WC-type NbN(11-20), slab thickness = 7.3 Å by GGA-PBE (remark: doubtful: it includes the strain energy of another functional's geometry) → surface energy 2.89 J/m²
monoclinic CsK₄(010) (space group C2/m), slab thickness = 14.7 Å by r²SCAN → surface energy 0.10 J/m²
orthorhombic Ni₃Fe(100) (space group Pmmn), slab thickness = 8.1 Å by SevenNet-0 (machine-learned potential) → surface energy 1.70 J/m²
tetragonal RuCoAl₂(110) (space group P4/mmm), slab thickness = 4.1 Å by LDA (remark: doubtful: it includes the strain energy of another functional's geometry) → surface energy 2.68 J/m²
orthorhombic TiNiSi(100) (space group Pnma), slab thickness = 6.1 Å by GGA-PBEsol → surface energy 2.89 J/m²
orthorhombic LiZrNbCu(010) (space group Pmm2), slab thickness = 6.5 Å by GGA-PBE → surface energy 1.40 J/m²
trigonal CdZn₃O₄(11-20) (space group P3m1), slab thickness = 5.0 Å by PET-OMAD-S (machine-learned potential) → surface energy 0.92 J/m²
orthorhombic FeB₂(100) (space group Pnma), slab thickness = 9.6 Å by LAK (remark: doubtful: it includes the strain energy of another functional's geometry) → surface energy 2.56 J/m²
trigonal CaBe₂As₂(11-20) (space group P-3m1), slab thickness = 7.7 Å by GGA-PBEsol → surface energy 0.76 J/m²
rhombohedral FePt(11-20) (space group R-3m), slab thickness = 6.7 Å by GGA-PBEsol → surface energy 2.34 J/m²
In3AsSb2 (space group P-3m1), (10-10) surface, 14.2 Å film by r²SCAN (remark: doubtful: it includes the strain energy of another functional's geometry) → surface energy 0.55 J/m²
hexagonal InVC₂(10-10) (space group P6₃mc), slab thickness = 11.8 Å by GGA-PBEsol → surface energy 1.67 J/m²
CdZnO2 (space group R3m), (11-20) surface, 8.4 Å film by GGA-PBEsol → surface energy 0.74 J/m²
black ZnP₂(001), slab thickness = 11.2 Å by GGA-PBE → surface energy 0.67 J/m²
Au (space group Fm-3m), (111) surface, 16.8 Å film by LDA (remark: doubtful: it includes the strain energy of another functional's geometry) → surface energy 1.27 J/m² [experiment: Au (fcc, Fm-3m): mean surface energy = 1.4 J/m² (solid surface tension)]
NiCu2 (space group I4/mmm), (001) surface, 21.1 Å film by SevenNet-l3i5 (machine-learned potential) → surface energy 1.47 J/m²